Simulation summary

* rubidium potassium osmium oxide Rb2K3OsO6 (space group C2/m): r2SCAN shifted to the HSE06 gap RI at 589 nm (along b) 1.53, index of refraction at 20° to the a-axis for a wavelength of 589 nm 1.91, refractive index n for 589 nm light polarised at 42° to the c axis 2.20
* RhZn5 intermetallic (space group Cmmm): r²SCAN average atomic basin volume of rhodium from Bader analysis 17.5 Å³, average atomic basin volume of zinc from Bader analysis 12.9 Å³
* Fe3Rh (space group P4/mmm): r²SCAN magnetic moment 2.4 μ_B/atom; vs experiment: Fe0.75Rh0.25 (alloy): saturation moment per atom = 2.39 μB (0 K)
* Sc2SbO2 (space group I4/mmm): r²SCAN average volume per atom 17 Å3/atom
* Zr2MnIr intermetallic (space group P4/mmm): r²SCAN average QTAIM charge of Zr 1.30 e, average QTAIM charge of Mn -0.79 e, average QTAIM charge of Ir -1.80 e
* C18H10Cl2N2O2 (space group P-1): r2SCAN+rVV10 O-site V_zz -13.6 ×10²¹ V/m², asymmetry parameter η of the O EFG tensor 0.45, magnitude of C_Q(O) 8.41 MHz, highest NQR transition frequency for O 2.43 MHz, N-site V_zz -5.94 ×10²¹ V/m², asymmetry parameter η of the N EFG tensor 0.47
* lithium manganese sulfide LiMn2S4 (space group P2/m): HSE calculated smallest valence-to-conduction band separation at the same k-point 0.72 eV
* Ca3Mg7Rh4 intermetallic (space group C2/m): r²SCAN ε″ (interband, 0.5 eV) 91, ε″ (interband, 0.75 eV) 56, ε″ (interband, 1 eV) 41, ε″ (interband, 1.25 eV) 29, ε″ (interband, 1.5 eV) 23, ε″ (interband, 2 eV) 15